First-principles data

Formula  Space group  System  Theory  E$_{vac}$ − E$_F$ [eV]
ScZr$_2$Si$_2$(210)  No. 127  -  r2SCAN+rVV10  3.26
Ba$_3$Zn$_2$Ga(131)  No. 15  -  DFT-r2SCAN  2.67
CsK$_4$Bi$_4$(001)  No. 12  -  r2SCAN+rVV10  2.00
Ti$_3$Nb$_2$C$_5$(31$\bar{2}$)  No. 12  -  DFT-r2SCAN  3.81
ThFe$_2$Si$_2$(104)  No. 139  -  DFT-r2SCAN  3.71
TiW$_2$Re(114)  No. 71  -  DFT-PBEsol  4.40
Ti$_9$C$_2$O$_4$(0001)  No. 165  -  DFT-r2SCAN  4.16
Ti$_2$GaO(10$\bar{1}$0)  No. 194  -  DFT-r2SCAN  3.53
Ni5GeP  P4/mmm  (101) surface, no spin  DFT-r2SCAN  4.26
Sc$_4$InN$_3$(10$\bar{1}$2)  No. 194  -  r2SCAN+rVV10  3.13
Dy$_2$Au$_3$Ga$_5$(211)  No. 72  -  DFT-r2SCAN  4.19
LiTi$_4$N$_4$(001)  No. 87  -  DFT-r2SCAN  2.98
Pt3Al  Pm-3m  (211) surface  DFT-r2SCAN  5.00
Nb5Ru  Cmmm  (131) surface  DFT-r2SCAN  4.40
monoclinic BCuNi2  C2/m  (20-1) slab, ISPIN = 1  RPBE  4.64
TiP-type HfAs(10$\bar{1}$0)  -  -  DFT-r2SCAN  4.08
TiTc$_2$Sb(311)  No. 225  -  DFT-PBEsol  3.93
Ni$_3$B(201)  No. 62  nonmagnetic calculation  DFT-PBEsol  5.14
B11 TiAu  P4/nmm  (111) surface  DFT-r2SCAN  4.08
Hf$_5$ZrN$_5$(101)  No. 12  -  DFT-r2SCAN  2.60
CeCu2Ge2 (cerium copper germanide)  I4/mmm  (105) surface  DFT-r2SCAN  3.39
TiPdGe(111)  No. 62  -  DFT-r2SCAN  4.25
Ba3Bi4O12  Im-3m  (211) surface  DFT-r2SCAN  4.66
Ba$_2$Al$_7$Si(111)  No. 115  -  DFT-r2SCAN  3.62